DFT results

* CuIrO3 [C2/m, #12]: r2SCAN meta-GGA average distance d_avg from O to the 3 nearest atoms 1.980 Å
* OPtS3Ti [Cm, #8]: r2SCAN meta-GGA average distance d_avg from O to the 3 nearest atoms 2.079 Å, average distance d_avg from S to the 3 nearest atoms 2.416 Å
* Ni5OS7 [Cm, #8]: r2SCAN meta-GGA average distance d_avg from O to the 3 nearest atoms 1.949 Å, average distance d_avg from S to the 3 nearest atoms 2.234 Å